DFT results

According to DD-RSH-CAM, a substitutional Ag impurity at the Be site in wurtzite beryllium monoxide has a nearest-neighbor Ag-O distance (charge state +3) of 1.92 Å, an Ag dopant offset from the lattice site at q = +3 of 0.17 Å, a nearest-neighbor Ag-O distance (charge state +2) of 1.95 Å, an Ag dopant offset from the lattice site at q = +2 of 0.20 Å, a nearest-neighbor Ag-O distance (charge state +1) of 1.94 Å and an Ag dopant offset from the lattice site at q = +1 of 0.21 Å.